Computed values

compound  space group  system  method  remark  result  experiment
BaSnNb2O8  C2/m, #12  -  DFT-PBEsol  -  softest optical mode frequency at q = 0 (negative if unstable) 34.45 cm-1  -
MgHgSn2As4  I-4, #82  Bi substitutional on Sn (site 1 of 2), 1 in 8  DFT-HSE06  -  theoretical highest occupied to lowest unoccupied eigenvalue gap 0.000 eV  -
BeZnS2  -  slab model of the (11-20) surface, about 7 Å thick ({110} on the underlying cubic axes)  HSE03  -  theoretical smallest direct gap 4.324 eV  -
ordered AlP0.4As0.6(100) slab  C2, #5  13.3 Å film  r2SCAN+D4  -  E_vac − E_CBM 4.54 eV  -
V2Se3SH2  Pm, #6  -  HSE12  doubtful: it includes the strain energy of another functional's geometry  energy of mixing ΔE_mix (reference states: VSe2H and VS2H, both in space group R3m) -0.601 meV per atom  -
TaNbAgS4  P3m1  sheet, 1 layer  r2SCAN+D3(BJ)  doubtful  vacuum work function 5.95 eV  -
CsNa2H2F(010) slab  Immm, #71  4.6 Å film  DFT-r2SCAN  -  E_vac − E_CBM 0.36 eV  -
Cu2InSe2S  Cc, #9  neutral Se vacancy (next to 3 Cu and 1 In), 36-atom cell  r2SCAN+D3(BJ)  -  density of electronic states g(E) within roughly 0.4 eV on either side of the Fermi level 0.408 states/eV per atom  -
Sr2O5I(001) slab  C2, #5  16.9 Å film  MACE-MPA-0 (machine-learned potential)  -  surface energy 0.55 J/m^2  -
Ta8Se3S  I4mm  -  mBEEF  doubtful: it includes the strain energy of another functional's geometry  energy of mixing ΔE_mix (reference states: Ta2Se and Ta2S, both in space group P4/nmm) -2.213 meV per atom  -
Fe2CoGa  P4/mmm, #123  neutral N interstitial, 32-atom cell  r2SCAN+rVV10  -  density of electronic states g(E) within roughly 0.4 eV on either side of the Fermi level 0.571 states/eV per atom; spin polarization P close to the Fermi level -38.59 %; total spin moment m_s of the cell 52.77 μB; highest spin moment of any atom 2.798 μB  -
CeNi2P2  I4/mmm  (100) surface, 7.8 Å film  PBEsol+SOC  -  vacuum work function 3.72 eV  -
NbPt3  I4/mmm, #139  -  DFT-r2SCAN  -  density of electronic states g(E) within roughly 0.4 eV on either side of the Fermi level 0.511 states/eV per atom  -
A15 Mo3Ge  -  Nb substitutional on Ge, 12.5% Nb  DFT-r2SCAN  -  density of electronic states g(E) within roughly 0.4 eV on either side of the Fermi level 0.535 states/eV per atom  -
TiTaNbC3  P3m1, #156  neutral C vacancy (site 3 of 6), 48-atom cell, from the pure elements  DFT-r2SCAN  -  E_f 1.12 eV  -
Hf2ZrNbN4  P-6m2  (11-20) surface, 7.7 Å film  r2SCAN+SOC  doubtful: it includes the strain energy of another functional's geometry  surface energy 2.46 J/m^2  -
hexagonal close-packed Al(10-11) slab  -  15.3 Å film  DFT-r2SCAN  -  surface energy 0.94 J/m^2  Al (Fm-3m): mean surface energy 0.98 J/m²
Sr4Ir2O9  P-3m1  -  MACE-MPA-0 (machine-learned potential)  -  incompressibility 90 GPa  -
AgTlO2(10-10) slab  R-3m, #166  9.9 Å film  DFT-r2SCAN  -  surface energy 1.01 J/m^2  -
Mg2Ge  P31m, #157  Zn substitutional on Mg (4-fold site), 1 in 18  DFT-r2SCAN  -  cell parameter a 7.022 Å; c-axis lattice parameter 4.125 Å; ⟨d_NN⟩ (dopant site, 4-fold coordination) 2.649 Å; atomic volume change ΔΩ/Ω_0 -1.351 %  -
NiAu7  Fm-3m, #225  Pt substitutional on Au (next to 10 Au and 2 Ni), 1 in 28  DFT-r2SCAN  doubtful  density of electronic states g(E) within roughly 0.4 eV on either side of the Fermi level 0.498 states/eV per atom  -
RhAl8(110) slab  I4/mmm, #139  11.9 Å film  PBEsol+DMFT  -  long-time d-shell moment in the paramagnet (maximum over sites) 0.009 μB; largest instantaneous d-shell moment m_inst 1.139 μB; quasiparticle mass renormalization 1.013  -
Nb3CN2(010) slab  P2_1, #4  15.6 Å film  DFT-HSE06  doubtful: it includes the strain energy of another functional's geometry  surface energy 2.46 J/m^2  -
MnCu3Fe6Al6  C2, #5  -  DFT-PBEsol  -  average distance from Mn to its 14 nearest neighbors 2.627 Å; average distance from Cu to its 14 nearest neighbors 2.633 Å  -
kaliochalcite (KH3Cu2S2O10)  -  neutral O vacancy (site 4 of 4), 36-atom cell  DFT-PBEsol  doubtful: the moment doesn't fit the electron count, so bands are partly filled on this k-mesh  total spin moment m_s of the cell 3.754 μB; highest spin moment of any atom 0.629 μB  -
LaAu3Ge  Cm, #8  -  DFT-r2SCAN  -  density of electronic states g(E) within roughly 0.2 eV on either side of the Fermi level 0.408 states/eV per atom  -
CaZnAsH  R-3m  -  DFT-r2SCAN  -  theoretical smallest direct gap 2.223 eV  -
Rb2CdZn2O4(110) slab  C2/m, #12  9.8 Å film  DFT-HSE06  -  ionization energy 4.82 eV  -
Y6AlSb2(10-10) slab  P-62m, #189  21.2 Å film  HSEsol  -  vacuum work function 3.09 eV  -
BaYPt2P2  P-3m1  (11-20) surface, 8.2 Å film  DFT-r2SCAN  doubtful  density of electronic states g(E) within roughly 0.2 eV on either side of the Fermi level 0.667 states/eV per atom  -
BaAuSn3(100) slab  I4mm, #107  7.5 Å film  r2SCAN+SOC  -  theoretical band gap E_g 0.00 eV  -
Pd2Si  P31m, #157  In substitutional on Si (site 2 of 2), 1 in 9  DFT-PBEsol  -  density of electronic states g(E) within roughly 0.4 eV on either side of the Fermi level 0.258 states/eV per atom  -